Relaxed structures from a DFT study of an ordered monolayer of the carboxylic acid C3H6O2 (R-COOH → RCOO* + ½ H2, R = ethyl) on bare Mo(110)

They can include metastable forms, forms that only their symmetry keeps from distorting, and reference structures, such as a clean host or a free molecule. Many lattices were held, and may come from another functional. Learned potentials proposed many of the starting structures, and made any amorphous part.

A slab (3 C, 5 H, 12 Mo and 2 O atoms), relaxed in rev-vdW-DF2 with the first 6 atoms held:
22
Lattice="0.9076 5.1342 0 -3.6304 2.5671 0 0 0 30" pbc="T T F"
Mo -1.815 1.284 1
Mo -2.723 3.851 1
Mo 0 3.851 1
Mo 0 0 3.223
Mo -0.908 2.567 3.223
Mo -1.815 5.134 3.223
Mo -2.709 3.857 5.436
Mo -0.921 6.408 5.436
Mo -0.001 3.85 5.474
Mo -0.012 0.014 7.539
Mo -0.843 2.55 7.59
Mo -1.801 5.164 7.805
O -1.058 3.749 9.34
O -2.373 6.606 9.337
C 0.182 3.227 9.634
H -0.898 0.8 10.61
C 0.299 2.569 10.993
H -2.357 4.627 11.032
C -0.829 1.611 11.351
H -1.802 2.121 11.375
H 0.343 3.403 11.722
H -0.643 1.163 12.34

A slab (6 C, 10 H, 28 Mo and 4 O atoms), relaxed in rev-vdW-DF2 with the first 14 atoms held:
48
Lattice="-9.076 2.5671 0 -0.9076 -5.1342 0 0 0 30" pbc="T T F"
Mo -2.723 -3.851 1
Mo -9.076 -1.284 1
Mo -6.353 -1.284 1
Mo -3.63 -1.284 1
Mo -0.908 -1.284 1
Mo -7.261 1.283 1
Mo -4.538 1.284 1
Mo -7.261 -2.567 3.223
Mo -4.538 -2.567 3.223
Mo -1.815 -2.567 3.223
Mo -8.168 0 3.223
Mo -5.446 0 3.223
Mo -2.723 0 3.223
Mo 0 0 3.223
Mo -2.72 -3.848 5.421
Mo -9.104 -1.294 5.437
Mo -4.553 1.271 5.443
Mo -6.344 -1.267 5.456
Mo -3.632 -1.28 5.477
Mo -0.904 -1.298 5.478
Mo -7.248 1.273 5.473
Mo -7.258 -2.557 7.557
Mo -4.486 -2.563 7.603
Mo -9.947 -2.539 7.63
Mo -8.128 -0.042 7.623
Mo -2.684 0.053 7.556
Mo -1.835 -2.566 7.7
Mo -5.386 0.045 7.791
O -2.251 -1.166 9.304
O -8.391 1.309 9.285
O -6.059 1.422 9.338
O -4.593 -1.364 9.358
C -3.361 -1.959 9.568
C -7.201 0.68 9.597
H -8.651 -1.555 10.537
H -3.761 0.826 10.516
H -2.323 -3.369 10.772
C -3.216 -2.727 10.868
H -6.277 -0.681 10.936
C -7.158 -0.019 10.938
C -4.425 -3.555 11.28
C -8.425 -0.787 11.295
H -5.317 -2.927 11.417
H -9.287 -0.107 11.357
H -2.98 -1.971 11.644
H -6.964 0.77 11.693
H -4.216 -4.08 12.225
H -8.308 -1.29 12.267

A slab (6 C, 10 H, 28 Mo and 4 O atoms), relaxed in rev-vdW-DF2 with the first 14 atoms held:
48
Lattice="-9.076 2.5671 0 -0.9076 -5.1342 0 0 0 30" pbc="T T F"
Mo -2.723 -3.851 1
Mo -9.076 -1.284 1
Mo -6.353 -1.284 1
Mo -3.63 -1.284 1
Mo -0.908 -1.284 1
Mo -7.261 1.283 1
Mo -4.538 1.284 1
Mo -7.261 -2.567 3.223
Mo -4.538 -2.567 3.223
Mo -1.815 -2.567 3.223
Mo -8.168 0 3.223
Mo -5.446 0 3.223
Mo -2.723 0 3.223
Mo 0 0 3.223
Mo -9.07 -1.301 5.424
Mo -6.348 -1.267 5.435
Mo -2.705 -3.866 5.46
Mo -5.453 -3.843 5.464
Mo -3.646 -1.3 5.455
Mo -0.885 -1.267 5.463
Mo -7.262 1.291 5.491
Mo -2.766 0.01 7.541
Mo -1.775 -2.654 7.565
Mo -7.233 -2.539 7.576
Mo -4.506 -2.532 7.638
Mo -8.123 -0.042 7.609
Mo -5.397 0.028 7.712
Mo -0.048 -0.055 7.83
O -3.047 -2.831 9.265
O -5.928 1.373 9.324
O -1.611 0.019 9.356
O -8.261 1.128 9.396
C -2.121 -3.813 9.576
C -7.02 0.544 9.562
H -7.631 -1.084 10.81
H -5.887 -0.79 10.77
C -6.87 -0.289 10.818
C -1.418 -3.577 10.892
H -0.942 -2.584 10.857
H -9.7 -1.767 10.991
H -3.189 -2.906 11.978
C -2.406 -3.675 12.063
H -1.985 0.471 12.08
C -6.98 0.571 12.083
H -7.966 1.06 12.137
H -6.204 1.353 12.092
H -1.882 -3.532 13.021
H -6.855 -0.047 12.984
